Calculations on the Ti-Mo-Al compound Ti₂MoAl₃ in Cmmm with PET-MAD-S 1.6 (machine-learned potential) yield a lowest q = 0 optical phonon frequency ν_opt (minus sign if imaginary) of 196.9 cm^-1.

Calculations on CaNi2GaSi in I4mm with hybrid DFT (HSE06) yield a lowest q = 0 optical phonon frequency ν_opt (minus sign if imaginary) of 99.92 cm^-1.

With DFT (r2SCAN), we obtain for ZnCd₂Al₂S₆ (zinc cadmium aluminum sulfide) in P1 a static relative permittivity of 8.1.

Calculations on Ga3BP4 in Pmm2 with DFT-PBEsol yield a computed energy band gap of 0.76 eV.

Calculations on Ti6As in P-31m with PET-OMAD-S (machine-learned potential) yield a K_0 of 101 GPa.

Calculations on ScZr₃N (scandium zirconium nitride) in Pm3̄m with LAK yield an electronic density of states near the Fermi level (within about 0.2 eV) of 0.981 states/eV per atom.

With DFT (r2SCAN), we obtain for the Mg-Sc-Ti compound MgSc₂Ti in P4/mmm (remark: without LO-TO splitting) a highest-frequency Γ mode without LO–TO splitting of 264 cm^-1.

Calculations on Y₆P₃TeSe₂ in C2/m (using the Sc₆P₃TeSe₂ cell parameters) with r2SCAN+D3(BJ) yield a computed energy band gap of 0.00 eV.

Calculations on the Ta-Ru compound Ta₅Ru in Cmmm with DFT (r2SCAN) yield an electronic density of states near the Fermi level (within about 0.2 eV) of 0.772 states/eV per atom.

With DFT-PBEsol, we obtain for ScLiSe2 in P-3m1 a m_h* (harmonic average over directions) of 0.348 m0, a G_Hill of 34.33 GPa, an isotropic Young's modulus in the Voigt–Reuss–Hill (VRH) scheme of 83.44 GPa, a C11 of 111.7 GPa and a C12 of 33.91 GPa.

Calculations on ScAgTe2 in P-421m with RS-DDH yield a computed E_g^dir of 0.854 eV.

Calculations on ZrTe in P4/nmm with r2SCAN+D3(BJ) (remark: without LO-TO splitting) yield a highest-frequency Γ mode without LO–TO splitting of 204 cm^-1.